Crystal & Space group & System & Functional & Density of states within about 0.4 eV of the Fermi energy [states/eV per atom] \\
\hline
GaCu2Zr & No. 225 & mercury at the gallium position, 1 in 8 & rev-vdW-DF2 & 0.289 \\
CuAl2-type NiTa2 & - & titanium at the nickel position, 1 in 8 & DFT-r2SCAN & 0.872 \\